Compound; Space group; Case; Method; Remark; Result
Cu (copper); Fm-3m; iridium diffusing by the vacancy mechanism, occupying the Cu lattice site, associated with a missing Cu atom; r²SCAN; not checked against measurements; "migration energy for three-dimensional diffusion 1.53 eV; peak energy of the highest impurity–vacancy exchange step, measured from the most strongly bound impurity–vacancy pair 1.53 eV; solute–vacancy binding energy (positive = attractive) 0.04 eV"
Pca2_1 ZrO2 (011) slab in vacuum (4 cation layers); -; polar axis [001], (1×2) surface cell of 76 Å², 1 O²⁻ per cell transferred from the P− to the P+ surface, signs refer to the as-cut polarization; one-shot HSE06 on r²SCAN+rVV10 orbitals and geometries; "not checked against measurements; the film left that phase as it relaxed, and what it became depends on the search"; "slab energy in excess of the bulk crystal divided by the total area of both surfaces 1.302 J/m2; E − E(bulk monoclinic P21/c) 831.0 meV per cation"
amorphous phase of Si2N2O; -; reaction Si-N + H2O → Si-OH + H-N of one molecule with one Si-N bond, one representative bond, d(Si–N) = 1.75 Å, forming ∠Si–N–Si = 109° and 121°, attacked Si bound to 4 N, leaving N to 3 Si; rev-vdW-DF2 on r²SCAN+rVV10 geometries; "the same calculation in r2SCAN+rVV10 missed its lab check on reaction energies; a learned potential made the glass; the attacked bond doesn't fully break"; energy change on reaction, starting from the free gas and the gas-free glass (negative when favoured) 1.27 eV
amorphous InGaZnO4 (cooled at 270 K/ps); -; O atom (bonded to 1 In and 2 Ga at 1.82 to 2.09 Å), defect-free, quenched sample 6; HSE06 on r²SCAN geometries; "such values missed their lab check; a learned potential made the glass"; ¹⁷O QCC (C_Q) 5.51 MHz
TaCl5 adsorbed on bare RuAl(110); -; coverage 1.00 per nm², intact; r²SCAN+rVV10 in VASP; "this method missed its lab check; at best metastable, as a reacted form is lower in r2SCAN+rVV10"; E_slab+ads − E_slab − E_ads,free -3.54 eV
amorphous phase of Zr2Al2O7; -; reaction Al-O + H2O → Al-OH + H-O of one molecule with one Al-O bond, Al–O scission at a site chosen as representative, 2.08 Å bond, target Al bound to 5 O, leaving-group O shared by 2 Al and 2 Zr at 91°, 94° and 109° to the cleaved bond; r²SCAN on r²SCAN+rVV10 geometries; "not checked against measurements; a learned potential made the glass; other bonds change too; the search is unsure in glasses with a metal"; relative energy ΔE of the reactant complex (free gas + empty glass = 0) 1.14 eV
OH-terminated α-cristobalite SiO2(101) with 4.9 single Si-OH groups per nm²; -; "band of the bend of CH bonded to two C and Hf (mixed with the C-C stretch of CH bonded to two C and Hf; the 4th highest in wavenumber of 6 such; 2 modes per cell) at the reacting site after the step O-Hf(C5H5)(NMe2)2* → O-HfH(C5H5)(NMe2)* + MeN=CH2 (earlier: HfCp(NMe2)3 binds at O-H and loses NMe2 as HNMe2), 1.6 nm² surface cell"; r²SCAN+rVV10; the product may have lower forms; weight of the assigned motion in the band 60 %
gaseous CoCl2(NHMe2)⁺; -; quintet, cation of: dichloro(dimethylamine)cobalt; r²SCAN-D4//ωB97X-D3(BJ); -; quintet-to-triplet electronic energy change 0.30 eV